Calculated properties

r²SCAN gives ScNiPt2 [No. 123] an elastic constant (C11) of 295 GPa, an elastic constant (C12) of 146 GPa, an elastic constant (C13) of 151 GPa, an elastic constant (C33) of 292 GPa, an elastic constant (C44) of 112 GPa and an elastic constant (C66) of 134 GPa.
r²SCAN gives IrSe2 [No. 62] an elastic constant (C11) of 237 GPa, an elastic constant (C12) of 83.2 GPa, an elastic constant (C13) of 75.0 GPa, an elastic constant (C22) of 217 GPa, an elastic constant (C23) of 54.3 GPa and an elastic constant (C33) of 99.1 GPa.
r²SCAN+U predicts that CaCoO3 [No. 2] has a hole mass (at 18° from b) of 2.9 m_e, a hole mass (at 10° from the normal to the ab plane) of 7.4 m_e and a hole mass (at 15° from a) of 9.7 m_e.
r²SCAN predicts that LaRhTe [No. 156] has a permittivity at 633 nm (ε1) of 3.0 and a permittivity at 633 nm (ε2) of 15.